We ran r2SCAN with semicore states on an O atom (bonded to 2 Ga and 1 Zn at 1.85 to 2.02 Å) in amorphous Ga-Zn oxide (Ga:Zn = 5:1) (defect-free, quenched sample 1) (remark: such values missed their lab check; a learned potential made the glass) and found that its quadrupole coupling C_Q of ¹⁷O is 5.98 MHz.
We ran r2SCAN with semicore states on an O atom (bonded to 3 In and 1 Ga at 1.86 to 2.23 Å) in amorphous InGaZnO4 (cooled at 270 K/ps) (defect-free, quenched sample 1) (remark: such values missed their lab check; a learned potential made the glass) and found that its quadrupole coupling C_Q of ¹⁷O is 1.79 MHz.